With one-shot HSE06 on r2SCAN+rVV10 orbitals and geometries, we obtain for a T-phase (P42/nmc) HfO2 (100) film with 8 layers of metal ions and vacuum on both sides (Miller indices referred to a 3.6 × 3.6 × 5.2 Å cell, 5 H2O adsorbed per 37 Å² surface cell on each side) (remark: the same calculation in r2SCAN+rVV10 missed its lab check; it may have no barrier to the lower form; only metastable) a specific surface energy (mean of both faces, relative to the crystal and free H2O at 0 K) of -0.6 J/m2.